Calculated properties

LAK on r2SCAN geometries gives an O atom (neighbours Ga at 1.87 Å (which has 3 O), Zn at 1.90 Å (4 O), In at 2.06 Å (6 O); 2.95 Å from the defect) at an O vacancy with one H 2.1 Å away (charge -1; as H on metal; the missing O was bonded to 1 Ga and 3 Zn; the metals nearest to the vacant site are Ga at 1.5 Å, Zn at 1.7 Å, Zn at 1.8 Å, Zn at 2.0 Å and Zn at 3.3 Å) in a-In–Ga–Zn–O with cation ratio In:Ga:Zn = 1:1:2 (remark: such values missed their lab check; a learned potential made the glass; it may ionize in a larger cell; metals trap two of the electrons, and in HSE06 such forms are almost never as stable as charge +1) a ¹⁷O quadrupole coupling constant (C_Q) of 3.88 MHz and an electric field gradient asymmetry parameter of 0.28.
r2SCAN+rVV10 with PBEsol's Born charges and ε∞ gives perovskite-phase SrHfO3 with 2 erbium substituted for hafnium and 1 oxygen vacancy for every 8 formula units (lowest-energy config. found, stress = 0, SG Pm, pseudocubic a ≤ b ≤ c, single domain, 0 K, const. strain) (remark: this method missed its lab check) a mean zero-frequency dielectric permittivity ε(0) of 25.9, an ε_s along a of 29.3, a zero-frequency dielectric constant for E ∥ b of 24.1 and a static dielectric constant along c of 24.1.
RPBE//rev-vdW-DF2 gives Ru(CH3CH(CH2)CH3)F4(ad) → RuF4(ad) + CH3CH(CH2)CH3(ad) on RuAl(110) (Al/Ru termination) an energy barrier for the surface reaction from the adsorbed initial state of 1.81 eV.
HISS predicts that near-interfacial V_O defect containing 2 added H atoms, a-HfO2 on a-InGa3Zn2O8 (in the amorphous InGa3Zn2O8, 0.7 Å away from interface 1) (remark: one site in one model; a nearby site is lower; a lower state of another sort isn't counted; a lower structure may be missing; the passivant doesn't stay bonded at the defect; not checked against measurements) has an E_b relative to 2 free H atoms (positive if bound), at fixed charge q = +2 of 5.31 eV.
r2SCAN on HSE06 geometries gives the (C_N–Zr_Al) defect complex in wurtzite aluminum nitride (charge -1, spin 1/2, about Cs symmetry, nucleus: N with 3 Al at 1.84 to 1.88 Å and 1 Zr at 2.09 Å, 2.09 Å from the atom with the most spin, mean of 2 alike) a quadrupolar coupling constant C_Q for nitrogen-14 of -0.94 MHz and a site spin magnetisation (Voronoi-cell integration) of 0.048 electrons.
r2SCAN gives diffusion of the pair of substitutional Mn and a vacancy on Ni sites along the (110) twin boundary in MnP-type NiSi (remark: not checked against measurements) an energy of the defect at the boundary minus that of the same defect in bulk NiSi of -0.67 eV.
r2SCAN predicts that Ni on Ta's site in Ta (P42/mnm) (the lowest of the inequivalent sites) (remark: not checked against measurements) has a dissolution energy of Ni, referenced to bulk Ni of -0.30 eV.
PBEsol on r2SCAN geometries predicts that vacancy-mediated hafnium diffusion in rhodium silicide (Pnma) (Rh-substitutional, in a pair with V_Rh, axes chosen so that c > a > b) (remark: not checked against measurements; may not be converged with the cell's size) has a solute–vacancy binding enthalpy at 0 K (positive when the pair is bound) of 0.48 eV.
ωB97M-V/SMD//B3LYP-D4 predicts that the InCl2(H2O)-NH2 + Br2 reaction in water (In–N bond oxidation, cluster model of InN) (reactants plus 3 explicit H2O, etchant conc. 1 M, multistep oxidative route) (remark: this method missed its lab check; includes the metal's uptake of water; the metal may hold too few waters) has an electronic energy of the reactant complex relative to the isolated reactants of -61.4 kJ/mol, an electronic energy of the first intermediate relative to the separated reactants (with the bond whole and no new group other than water on the metal) of -83.6 kJ/mol, an electronic energy of the second intermediate relative to the separated reactants (with the bond whole and no new group other than water on the metal after the oxidant has split) of -100.2 kJ/mol, an electronic energy of the third transition state (formation of the In–Br bond) with respect to the isolated reactants of -78.0 kJ/mol, an electronic energy of the third intermediate relative to the separated reactants (with the bond whole and a new group other than water on the metal after the oxidant has split) of -112.1 kJ/mol and an electronic energy of the fourth transition structure (breaking of the In–N bond) measured from the reactants at infinite separation of -78.9 kJ/mol.
r2SCAN predicts that a Zn atom (bonded to 5 O; to 4 O without the defect; 2.47 Å from the defect) at interstitial H (charge -1; as a hydroxyl; nearest metals Ga at 2.5 Å, Zn at 2.5 Å, Ga at 2.5 Å, Ga at 2.5 Å and Ga at 2.7 Å) in a-In–Ga–Zn–O with cation ratio In:Ga:Zn = 1:4:1 (remark: such values missed their lab check; a learned potential made the glass; metals trap two of the electrons, and in HSE06 such forms are almost never as stable as charge +1; includes a lasting rearrangement of the glass) has a ⁶⁷Zn quadrupole coupling constant (C_Q) of -14.9 MHz and an electric field gradient asymmetry parameter of 0.59.
PBEsol on r2SCAN geometries gives vacancy-mediated antimony diffusion in titanium (P63/mmc) (Ti-site substitutional–vacancy pair, vacancy also on the Ti site) (remark: not checked against measurements) an in-plane migration barrier, (001) plane of 0.70 eV, an upper-bound activation energy for migration in three dimensions of 0.99 eV, a highest saddle-point energy for solute jumps, relative to the most stable solute–vacancy pair of 0.70 eV and a solute–vacancy binding enthalpy at 0 K (positive when the pair is bound) of 0.25 eV.
LAK ΔSCF on r2SCAN geometries predicts that the metal atom (of those within 4 Å) whose 1s level changes most at interstitial H (charge +1) in a-In–Ga–Zn–O with cation ratio In:Ga:Zn = 4:1:1 (remark: not checked against measurements; a learned potential made the glass; without the cell's charged background, about 0.2 eV higher per unit of positive charge; some sites include a lasting rearrangement of the glass) has an average Zn 2p binding energy shift for 4 sites occupied by Zn, with respect to the Zn average in the defect-free film of -0.04 eV, a minimum Zn 2p core-level binding-energy shift over 4 Zn sites (relative to the Zn mean in the defect-free film) of -0.55 eV and a Zn 2p core-level binding energy shift relative to the Zn average in the defect-free film (maximum over 4 sites where the atom is Zn) of 0.41 eV.
PBEsol on rescaled r2SCAN geometries gives Cl trapped at a vacancy of Ta in TaSi2 (P6222) (Cl next to 5 Si and 1 Ta, including the vacancy's formation, Cl taken from Cl2 gas, removed Ta referred to the pure element) (remark: not checked against measurements) an E_sol (no ZPE) of 5.30 eV and a ZPE-corrected solution energy (ZPE from r2SCAN) of 5.33 eV.
HISS predicts that N on Si's site with added H near the interface of Si4O5N2 on Si(001) (7.3 Å into the Si from interface 1) (remark: one site in one model; shallow levels aren't counted; the passivant doesn't stay bonded at the defect) has a charge state stable for all Fermi levels in the Si band gap of 0.00 e.
r2SCAN ΔSCF gives Ge on Si's site next to interstitial Cu in α-quartz SiO2 (P3221) (charge +1, atom: Cu with 2 O at 1.92 Å, part of the defect) (remark: such values missed their lab check, which had only other elements) a Cu 2p XPS chemical shift vs. interstitial Cu (q = +1) of -0.12 eV, an initial-state contribution to the Cu 2p core-level shift relative to interstitial Cu in charge state +1 of -0.09 eV and a core-hole screening contribution to the Cu 2p binding-energy shift with respect to the copper interstitial with charge +1 of -0.03 eV.
r2SCAN on HSE06 geometries gives the point defect C_O in hexagonal lanthanum oxide (P-3m1) (charge 0, spin 1, on the O site with 6 La at a mean 2.73 Å, about C2h symmetry, nucleus: O with 4 La at 2.37 to 2.43 Å, 3.14 Å from the atom with the most spin, mean of 4 alike) an e²qQ/h for ¹⁷O of -0.45 MHz and a site spin magnetisation (Voronoi-cell integration) of 0.026 electrons.
r2SCAN+rVV10 on r2SCAN geometries gives one impact of a neutral 25 eV Ar atom on fully H-passivated, Si-terminated 4H-SiC(0001), one H per top Si (normal incidence, aimed 0.1 Å from the highest Si atom, on a line passing 0.10 Å from an H 1.5 Å above the top and 0.10 Å from an Si at the top, slab at 0 K) (remark: not checked against measurements; one trajectory, not a mean) an energy of the relaxed post-impact slab and all outgoing species at rest, relative to the initial slab plus the isolated projectile of 3.94 eV.
CCSD(T) with measured sublimation enthalpies and rev-vdW-DF2's formation energy of the solid gives the reaction 2 Ni(acac)2(g) + 7 Al(CH3)3(g) → Ni2Al3(s) + 4 Al(acac)(CH3)2(g) + 13/4 C2H4(g) + 13/2 CH4(g) (acac: acetylacetonate) a 298 K reaction enthalpy of -12.80 eV.
r2SCAN with HSE06 band edges gives the point defect Cd_W in tungsten trioxide (P21/c) (Δμ_Cd = 0 eV, Δμ_W = 0 eV, relative to the elemental phases) (remark: not checked against measurements) a formation energy in the -2 charge state with the Fermi level at the valence band maximum of 13.63 eV, a formation energy in the -3 charge state with the Fermi level at the valence band maximum of 15.41 eV, a formation energy in the -4 charge state with the Fermi level at the valence band maximum of 16.66 eV and a formation energy (E_F = E_g/2) of 10.27 eV.
r2SCAN on HSE06 geometries gives Os on Ga's site in zinc-blende GaP (F-43m) (charge 0, spin 1/2, about C3v symmetry, nucleus: Ga with 4 P at 2.36 Å, 7.78 Å from the atom with the most spin, mean of 3 alike) a site spin magnetisation (Voronoi-cell integration) of 0.005 electrons.
HSE06 on r2SCAN geometries predicts that an In atom (bonded to 5 O; to 6 O without the defect; 2.45 Å from the defect) at an O vacancy (charge 0; the missing O was bonded to 3 In; nearest metals In at 1.8 Å, In at 1.9 Å, In at 2.4 Å, Zn at 3.0 Å and In at 3.8 Å) in amorphous indium-zinc oxide (5:1 In:Zn) (remark: such values missed their lab check, which had only other elements; a learned potential made the glass; the sign means little, as η is near 1) has a ¹¹⁵In NQCC (C_Q) of -258 MHz.
PBEsol predicts that a random distribution of Ta on the Rh sublattice of rhodium (Fm-3m) (c = 12.0/100 per lattice site) has a root-mean-square displacement of atoms from their ideal lattice positions of 0.06 angstrom and a maximum principal strain relative to the perfect crystal at equal volume, in any cell, ±2 percentage points of 0.2 %.
r2SCAN gives a Ga atom (bonded to 4 O at 1.81 to 1.88 Å) in a-In–Ga–Zn–O with cation ratio In:Ga:Zn = 1:2:1 (defect-free, melt-quenched sample 8) (remark: such values missed their lab check; a learned potential made the glass) a ⁷¹Ga quadrupole coupling constant (C_Q) of 23.1 MHz and an electric field gradient asymmetry parameter of 0.64.
ωB97M-V/SMD//B3LYP-D4 predicts that the aqueous reaction Sc(OH)2(H2O)-OSi(OH)3 + H3PO4 (Sc–O cleavage, Sc silicate cluster model) (1 M etchant, 3 more waters treated explicitly, bond from the metal to the incoming group forms first) (remark: this method missed its lab check; the metal has fewer neighbors than in many solids, so may react far more easily than its film; the metal may hold too few waters; ωB97M-V's barriers on metals are below measured ones; forms with a further bridge, which can be much lower, were left out) has a gas-phase electronic term ΔE‡_gas of the Gibbs energy of activation at 25 °C of -45.4 kJ/mol, a continuum solvation term of the activation Gibbs energy ΔG‡ at 25 °C of 95.4 kJ/mol, a ZPE contribution to ΔG‡ at 25 °C of -0.6 kJ/mol, a finite-temperature enthalpy correction to the Gibbs free energy barrier (without ZPVE) at 25 °C of -3.4 kJ/mol and an entropy term (-TΔS) of the free energy barrier at 25 °C of 6.5 kJ/mol.